Task: estimate the r2SCAN+rVV10 result for t-Hf₀.₅Zr₀.₅O₂:Mg (P42/nmc) with 6.25% Mg on the cation sublattice and 3.12% charge-compensating V_O on the O sublattice (clamped to the polar phase's (111) plane at +2% biaxial strain, in its own lowest orientation, one quasi-random Hf15Zr15Mg2O62 cell) (remark: this method missed its lab check; the tetragonal cell is distorted, and is tetragonal only on average).
Answer: energy relative to the polar Pca21 film -9.5 meV per formula unit

Task: estimate the r2SCAN result for tetragonal (P42/nmc) Hf0.5Zr0.5O2 with Sn on 6.25% of the cation sites (clamped to the polar phase's (111) plane at +2% biaxial strain, in its own lowest orientation, one quasi-random Hf15Zr15Sn2O64 cell) (remark: the same calculation in r2SCAN+rVV10 missed its lab check; the tetragonal cell is distorted, and is tetragonal only on average).
Answer: energy relative to the polar Pca21 film 23.2 meV per formula unit

Q: What does PBEsol give for polar orthorhombic ZrO₂ (space group 29) with cation-site Gd at 12.5% and compensating O vacancies on 3.12% of the O sublattice (clamped to the polar phase's (111) plane at 0% biaxial strain, in its own lowest orientation, one quasi-random Zr28Gd4O62 cell) (remark: not checked against measurements; a more distorted form of the stress-free polar phase is lower)?
A: The energy relative to the polar Pca21 film is 0.0 meV per formula unit.

Task: estimate the r2SCAN+rVV10 result for polar orthorhombic (Pca21) Hf0.5Zr0.5O2 with Ti on 12.5% of the cation sites (clamped to the polar phase's (111) plane at 0% biaxial strain, in its own lowest orientation, one quasi-random Hf14Zr14Ti4O64 cell) (remark: not checked against measurements).
Answer: energy relative to the polar Pca21 film 0.0 meV per formula unit

Task: estimate the r2SCAN+rVV10 result for polar orthorhombic HfO₂ (space group 29) with cation-site Y at 6.25% and compensating O vacancies on 1.56% of the O sublattice (clamped to the polar phase's (001) plane at +3% biaxial strain, in its own lowest orientation, one quasi-random Hf30Y2O63 cell) (remark: not checked against measurements).
Answer: energy relative to the polar Pca21 film -27.3 meV per formula unit

Q: What does HSE06 on r2SCAN+rVV10 geometries give for Ba-doped antipolar orthorhombic Pbca Hf₀.₅Zr₀.₅O₂ with 3.12% Ba on the cation sites and 1.56% charge-compensating O vacancies on the O sites (clamped to the polar phase's (001) plane at +1% biaxial strain, in its own lowest orientation, one quasi-random Zr16Hf15BaO63 cell) (remark: not checked against measurements)?
A: The energy relative to the polar Pca21 film is -14.2 meV per formula unit.

Q: What does LDA give for the P21/c monoclinic phase of HfO₂ with Sc dopants at 12.5% of cation sites and charge-neutralizing O vacancies at 3.12% of sites (clamped to the polar phase's (001) plane at -2% biaxial strain, in its own lowest orientation, one quasi-random Hf28Sc4O62 cell) (remark: not checked against measurements)?
A: The energy relative to the polar Pca21 film is -28.1 meV per formula unit.

Q: What does LDA give for the P21/c monoclinic phase of ZrO₂ with Al dopants at 12.5% of cation sites and charge-neutralizing O vacancies at 3.12% of sites (clamped to the polar phase's (001) plane at -2% biaxial strain, in its own lowest orientation, one quasi-random Zr28Al4O62 cell) (remark: not checked against measurements; the polar phase is strongly distorted)?
A: The energy relative to the polar Pca21 film is -28.7 meV per formula unit.

Q: What does HSE06 on r2SCAN+rVV10 geometries give for monoclinic Hf₀.₅Zr₀.₅O₂ (P21/c) with uncompensated O vacancies on 1.56% of O sites (clamped to the polar phase's (001) plane at 0% biaxial strain, in its own lowest orientation, one quasi-random Hf16Zr16O63 cell) (remark: not checked against measurements)?
A: The energy relative to the polar Pca21 film is -50.3 meV per formula unit.

Q: What does r2SCAN give for N-substituted t-phase HfO₂ (space group P42/nmc), 3.12% of anion sites N, 1.56% of O sites vacant for charge compensation (clamped to the polar phase's (001) plane at -2% biaxial strain, in its own lowest orientation, Hf32O61N2 cell) (remark: the same calculation in r2SCAN+rVV10 missed its lab check; the tetragonal cell is distorted, and is tetragonal only on average)?
A: The energy relative to the polar Pca21 film is 49.4 meV per formula unit.

Task: estimate the r2SCAN result for the P21/c monoclinic phase of Hf₀.₅Zr₀.₅O₂ with Sr dopants at 3.12% of cation sites and charge-neutralizing O vacancies at 1.56% of sites (clamped to the polar phase's (001) plane at -1% biaxial strain, in its own lowest orientation, one quasi-random Zr16Hf15SrO63 cell) (remark: not checked against measurements).
Answer: energy relative to the polar Pca21 film -31.4 meV per formula unit

Task: estimate the r2SCAN+rVV10 result for Gd-doped antipolar orthorhombic Pbca HfO₂ with 6.25% Gd on the cation sites and 1.56% charge-compensating O vacancies on the O sites (clamped to the polar phase's (001) plane at -1% biaxial strain, in its own lowest orientation, one quasi-random Hf30Gd2O63 cell) (remark: not checked against measurements).
Answer: energy relative to the polar Pca21 film -19.4 meV per formula unit